crystal  case  theory  remark  thermochemical threshold energy at 0 K [eV]
the gas-phase dissociative electron attachment e⁻ + GaMeCl2 → GaCl2 + CH3⁻  -  CCSD(T)//ωB97X-D3(BJ)  not checked against measurements  3.21
the gas-phase dissociative ionization e⁻ + ScMe2(OH) → ScMe(OH) + CH3⁺ + 2 e⁻  -  ωB97M-V//ωB97X-D3(BJ)  not checked against measurements  12.70
dissociative attachment of a free electron to CHCl<sub>2</sub>I (gas phase, products CHClI⁻ and Cl)  -  r2SCAN-D4//ωB97X-D3(BJ)  not checked against measurements  1.43
gas-phase ion-pair formation e⁻ + MoCl5(NHMe) → MoCl4(NHMe)⁺ + Cl⁻ + e⁻  -  ωB97M-V//ωB97X-D3(BJ)  not checked against measurements  6.33
the gas-phase dissociative ionization e⁻ + PMe2(NCO) → PMe(NCO)⁺ + CH3 + 2 e⁻  -  B2GP-PLYP-D3(BJ)//ωB97X-D3(BJ)  not checked against measurements  10.80
gas-phase dissociative ionization e⁻ + HfCp2Me → HfCpMe + Cp⁺ + 2 e⁻  -  PBE0-D3(BJ)//ωB97X-D3(BJ)  not checked against measurements  12.92
H⁻ production by DEA to gas-phase HCNH with HNC as the neutral fragment  parent molecule: iminomethyl radical  PBE0-D3(BJ)//ωB97X-D3(BJ)  not checked against measurements  0.97
the gas-phase dissociative electron attachment e⁻ + Zn(OH)2 → Zn(OH)⁻ + OH  -  PBE0-D3(BJ)//ωB97X-D3(BJ)  not checked against measurements  2.57
the gas-phase dissociative electron attachment e⁻ + CoH(CO) → CoH⁻ + CO  -  r2SCAN-D4//ωB97X-D3(BJ)  not checked against measurements; a ground state's spin is unsure  1.19
the gas-phase ion-pair formation e⁻ + Te(SH) → Te⁺ + SH⁻ + e⁻  -  PBE0-D3(BJ)//ωB97X-D3(BJ)  not checked against measurements  9.19
the gas-phase dissociative ionization e⁻ + Zr(NMe2)(OH)2 → Zr(OH)2⁺ + NMe2 + 2 e⁻  -  CCSD(T)//ωB97X-D3(BJ)  not checked against measurements  10.33
fragmentation of gaseous SiOF(OH) into SiOF and OH⁻ upon electron capture  -  PBE0-D3(BJ)//ωB97X-D3(BJ)  not checked against measurements  3.55
process SnH<sub>3</sub>(SH)(g) + e⁻ → SnH<sub>2</sub>(SH)(g) + H⁺(g) + 2e⁻  -  CCSD(T)//ωB97X-D3(BJ)  not checked against measurements  16.72
the gas-phase dissociative ionization e⁻ + GeH2(NHMe2) → GeH2 + HNMe2⁺ + 2 e⁻  -  r2SCAN-D4//ωB97X-D3(BJ)  not checked against measurements  9.25
gas-phase ion-pair process e⁻ + ZrCl(NH<sub>2</sub>)<sub>3</sub> → ZrCl(NH<sub>2</sub>)<sub>2</sub>⁺ + NH<sub>2</sub>⁻ + e⁻  -  B2GP-PLYP-D3(BJ)//ωB97X-D3(BJ)  not checked against measurements  10.04
process MoBr<sub>2</sub>(CO)(g) + e⁻ → MoBr(CO)(g) + Br⁺(g) + 2e⁻  -  r2SCAN-D4//ωB97X-D3(BJ)  not checked against measurements  14.87
gas-phase dissociative ionization e⁻ + Ru(allyl)Br(CO)2 → Ru(allyl)(CO)2⁺ + Br + 2 e⁻  -  PBE0-D3(BJ)//ωB97X-D3(BJ)  not checked against measurements  9.91
Cl⁻ production by DEA to gas-phase HfCl<sub>3</sub>(OH) with HfCl<sub>2</sub>(OH) as the neutral fragment  -  B2GP-PLYP-D3(BJ)//ωB97X-D3(BJ)  not checked against measurements  1.78
gas-phase dissociative electron attachment e⁻ + Sn(OtBu)2 → Sn(OtBu)⁻ + OtBu  -  ωB97M-V//ωB97X-D3(BJ)  not checked against measurements  2.68
gas-phase dissociative electron attachment e⁻ + Hdmae → dmae⁻ + H  parent molecule: 2-dimethylaminoethanol, dmae: 2-dimethylaminoethoxyl radical  PBE0-D3(BJ)//ωB97X-D3(BJ)  not checked against measurements  2.61
gas-phase dissociative ionization e⁻ + Rh(cod) → Rh + cod⁺ + 2 e⁻  cod: 1,5-cyclooctadiene  ωB97M-V//ωB97X-D3(BJ)  not checked against measurements; a ground state's spin is unsure; an atom's spin-orbit lowering may be too small  11.28
gas-phase dissociative ionization e⁻ + W(CO)5(CNMe) → W(CO)5⁺ + CNMe + 2 e⁻  CNMe: methyl isocyanide  B2GP-PLYP-D3(BJ)//ωB97X-D3(BJ)  not checked against measurements  10.72
the gas-phase ion-pair formation e⁻ + InFBr2 → InFBr⁺ + Br⁻ + e⁻  -  B2GP-PLYP-D3(BJ)//ωB97X-D3(BJ)  not checked against measurements  8.22
gas-phase dissociative ionization e⁻ + MoO2(OiPr) → MoO(OiPr)⁺ + O + 2 e⁻  -  PBE0-D3(BJ)//ωB97X-D3(BJ)  not checked against measurements  13.68